Simulation summary

Crystal & Space group & Case & Theory & Remark & Result \\
\hline
the transition state of the gas-phase reaction Ru(C6H6) + Si(NH2)4 → RuH(NHSi(NH2)3)(C6H6) & - & triplet path; second reactant: a molecular model of an amino group; surface modeled: silicon nitride & ωB97X-D3(BJ) & another of the model's groups binds in the highest saddle, which may lie too low & magnitude of ν$_{imag}$ 1204 cm-1; Hirshfeld fragment charge (first reactant) 0.12 e; spin density summed over the first reactant's atoms 1.60 \\
wurtzite AlN doped with 25% Lu on the cation sites & - & zero stress, single Al$_{36}$Lu$_{12}$N$_{48}$ SQS, lowest-energy unconstrained switching path found, 48 f.u. reversed & HSE06 on r2SCAN+rVV10 geometries & not checked against measurements & polarization switching barrier 64.9 meV per formula unit \\
Si(111), with one H on each top Si atom & - & etch step (*Si)SiF3 + HF(g) → *SiH + SiF4(g) (HF breaking the last Si-Si back bond), 1.15 nm² cell & HSE06-D3(BJ)//r2SCAN+rVV10 & not checked against measurements & adsorption energy of the unreacted molecule (negative = exothermic) -0.20 eV; ΔE$_{rxn}$ (separated reactants → separated products) -0.99 eV; reaction energy before product desorption, relative to the separated reactants -1.14 eV; desorption energy (E$_{des}$) of the gas-phase product 0.15 eV \\
acetone adsorbed on amorphous Si2N2O with 1.7 NH2, 3.4 OH and 3.4 NH per nm² & - & molecular adsorbate, areal density 0.85 nm⁻² & RPBE-D3//r2SCAN+rVV10 & not checked against measurements; one small patch, and a learned potential made the glass; the surface is metastable, as it has a lower form & electronic adsorption energy ΔE$_{ads}$, exothermic negative -0.72 eV \\
InP(110) + 16.3 H/nm² (adsorbed on the bare surface) & - & cell area 1.47 nm² & r2SCAN+rVV10 & a rebuilt layer, which a real surface needn't reach; this method missed its lab check on level shifts & vacuum level shift relative to the unmodified surface, referenced to the electrostatic potential deep in the slab -1.21 eV \\
clean (110)-oriented RuAl surface & - & surface Ru atom (bonded to 6 Al and 4 Ru, and to 2 C of the adsorbate; 0.2 Å above the adsorbate-free surface's top heavy atom) beside intact adsorbed thiophene, adsorbate coverage of 1.00 per nm² & PBEsol ΔSCF on r2SCAN+rVV10 geometries & its lab check passed, but had no case like this; its calibration, in a metal, may not carry over; at best metastable, as a reacted form is lower & Ru 3d5/2 BE (vs. E$_{F}$, one-point calibration to experiment) 278.96 eV \\
gas-phase dissociative electron attachment e⁻ + iPr-fmd → (CH3)2CHNCHN⁻ + iPr & - & parent molecule: the neutral radical of the N,N'-diisopropylformamidinato ligand & r2SCAN-D4//ωB97X-D3(BJ) & not checked against measurements & thermochemical threshold E$_{th}$(0 K) 1.09 eV \\
non-polar orthorhombic (Pbcn) Hf0.25Zr0.75O2 & - & stress-free, one quasi-random Zr24Hf8O64 cell & PBEsol & not checked against measurements & energy above the polar orthorhombic phase (Pca2_1) 96.2 meV per formula unit \\
(31-40) 180° domain wall in wurtzite CuBr & - & IDB* wall with one kink per 3.5 unit cells, moving by kink propagation, -3% biaxial strain in the basal plane & LDA on r2SCAN+rVV10 geometries & not checked against measurements; the cell's two walls may interact & domain-wall energy -36.2 mJ/m² \\
clean Mo(110) surface & - & reaction MoOCl4 → MoOCl3* + Cl* at a full inhibitor layer of butylphosphonic acid (bound by BuPO3H2 → PC4H10O3* + ½ H2; 5.9 per nm²), A = 1.54 nm², P = 10 Pa & transition-state theory on r2SCAN+rVV10 & not checked against measurements; each molecule is taken to wait as the bound ion; from a constrained structure, not a true saddle; the adsorbed precursor is ionized, so this holds only at about one per cell; with estimated vibrations & log10(A / s⁻¹) for the reaction from the adsorbed state at 400 °C 12.2; log10 of the surface reaction rate constant relative to the adsorbed state, k in s⁻¹, T = 400 °C -40.3 \\
fcc Ca & No. 225 & r2SCAN-relaxed structure & PBEsol & - & average carrier speed at the Fermi level 4.60 ×10⁵ m/s \\
the gas-phase reaction HfCl3(NHiPr) → HfCl3(NH2) + propene & - & - & transition-state theory on ωB97M-V//PBE0-D3(BJ) & not checked against measurements & log10 of the HPL rate constant k∞ in s⁻¹ at 200 °C -18.4; log10 of the HPL rate constant k∞ in s⁻¹ at 300 °C -12.7; log10 of the HPL rate constant k∞ in s⁻¹ at 400 °C -8.6 \\